DFT results

Crystal, Symmetry, Case, Functional, Remark, Result
cubic Y2O3, Ia-3, "Al on Y's site next to Ca on Y's site, charge -1, on the Y site with 6 O at 2.25 to 2.33 Å, atom: Ca with 6 O at 2.28 to 2.57 Å, part of the defect", r2SCAN ΔSCF, "such values missed their lab check, which had only other elements", core-level Ca 2p binding-energy shift (relative to Ca on Y's site at charge -1) 0.23 eV; initial-state part of the Ca 2p shift (relative to Ca on Y's site at charge -1) 0.27 eV; final-state (screening) part of the Ca 2p shift (relative to Ca on Y's site at charge -1) -0.04 eV
monoclinic hafnium dioxide, #14, "Ca-vacancy pair (Ca_{Hf}–Vac_{O}), charge -2, on the O site with 3 Hf at 2.04 to 2.14 Å, atom: Ca with 6 O at 2.20 to 2.46 Å, part of the defect", PBEsol ΔSCF on r2SCAN geometries, "such values missed their lab check, which had only other elements", core-level Ca 2p binding-energy shift (relative to Ca on Hf's site at charge -2) -0.22 eV
rhombohedral perovskite lanthanum aluminum oxide, -, "Ca-Si pair (Ca_{La}–Si_{Al}), charge 0, atom: Ca with 12 O at 2.49 to 2.88 Å, part of the defect", r2SCAN ΔSCF, "such values missed their lab check, which had only other elements", core-level Ca 2p binding-energy shift (relative to Ca on La's site at charge -1) 0.11 eV; initial-state part of the Ca 2p shift (relative to Ca on La's site at charge -1) 0.09 eV; final-state (screening) part of the Ca 2p shift (relative to Ca on La's site at charge -1) 0.02 eV
monoclinic zirconium oxide, #14, "Ca-Ti pair (Ca_{Zr}–Ti_{Zr}), charge -2, atom: Ca with 7 O at 2.22 to 2.43 Å, part of the defect", PBEsol ΔSCF on r2SCAN geometries, "such values missed their lab check, which had only other elements", core-level Ca 2p binding-energy shift (relative to Ca on Zr's site at charge -2) 0.25 eV